Simulation summary

ωB97M-V//r2SCAN+rVV10 gives the reaction Mo(CO)6 → Mo(CO)5* + CO at a full inhibitor layer of 2,2,6,6-tetramethyl-3,5-heptanedione (enol) (bound by Hthd + OH* → C11H19O2* + H2O; 1.4 per nm²) on amorphous SiO₂ with 4.1 OH per 100 Å² of surface (surface cell area 1.45 nm²) (remark: not checked against measurements; an unconfirmed saddle; one patch of a glass that a learned potential made; the reference layer relaxed to a lower form; the slab has a lower form) a ΔE_TS (vs. separated reactants) of 0.96 eV, an activation energy from the adsorbed state of 1.61 eV and a TS energy on the inhibited surface relative to that on the uninhibited surface, each at its best site of 0.75 eV.